With r2SCAN+rVV10, we obtain for BiReO5 (space group P21) a D_calc of 7.11 g cm⁻³, an energy relative to competing phases of 6 meV atom⁻¹ and a cohesion energy of 5.14 eV/atom.